DFT results

formula; case; theory; remark; difference in gas-referenced transition-state energy between the covered and clean surfaces (covered − clean) [eV]
the reaction Ru(MeCp)2* → Ru(MeCp)* + (MeCp)* on Ru(0001) precovered with 1.3 (MeCp) per nm²; 1.59 nm² cell; RPBE//rev-vdW-DF2; "the clean surface was searched harder than the layer; DFT didn't follow the whole path; the clean surface's value is doubtful"; 0.66
conversion of adsorbed Rh(acac)3 into adsorbed Rh(acac)2 plus adsorbed acac on Rh(111) covered beforehand with 3.8 CO per nm²; 1.57 nm² cell, acac: acetylacetonate; RPBE//rev-vdW-DF2; "DFT didn't follow the whole path; the clean surface's value is doubtful"; 0.48